formula & symmetry & system & theory & remark & energy of formation [eV per atom] \\
\hline
tetragonal C2 Ir5 Tm2 V1 & P4/mbm & - & DFT (PBE) & - & -0.20 \\
tetragonal ordered Sn0.3Si0.7 & I-4m2 & - & DFT (PBEsol) & - & 0.12 \\
MnFe2Al & I4/mmm & - & DFT (LDA) & doubtful: it includes the strain energy of another functional's geometry & -0.23 \\
monoclinic Ge1 Si3 Ti1 V1 & C2 & - & DFT (PBE) & - & -0.42 \\
tetragonal Cd1 O6 Sn5 & P4mm & - & r²SCAN+D3(BJ) & doubtful: it includes the strain energy of another functional's geometry & -1.33 \\
cubic Co1 Cu1 Ni1 Sn1 & F-43m & - & PET-OMat-S (machine-learned potential) & - & 0.07 \\
rhombohedral Re1 S1 Se1 & R3m & - & DFT (r2SCAN) & doubtful: it includes the strain energy of another functional's geometry & -0.23 \\
Ba2NbPbO6 & P4/mmm & - & DFT (PBEsol) & - & -2.43 \\
orthorhombic Ge8 Mo2 Nb1 W1 & Pmmm & - & DFT (r2SCAN) & doubtful: it includes the strain energy of another functional's geometry & -0.08 \\
Pb2ZrNbO6 & P4/mmm & - & DFT (PBE) & doubtful: it includes the strain energy of another functional's geometry & -2.16 \\
NaV2O5 & Cmcm & - & DFT (r2SCAN) & - & -2.55 \\
hexagonal S1 Se1 Ti1 & P-6m2 & P-6m2 order with 50% unlike pairs & DFT (PBEsol) & doubtful: it includes the strain energy of another functional's geometry & -1.11 \\
TaV2CN2 & Amm2 & - & DFT (PBE) & - & -0.81 \\
trigonal Al2 Ga3 In1 N6 & P3m1 & - & DFT (r2SCAN) & doubtful: it includes the strain energy of another functional's geometry & -0.78 \\
monoclinic Mo3 Nb1 S6 Se2 & Pm & - & r²SCAN+rVV10 & doubtful: it includes the strain energy of another functional's geometry & -1.01 \\
tetragonal ordered In0.5Ga0.5Se & P4/mmm & - & DFT (PBEsol) & - & -0.40 \\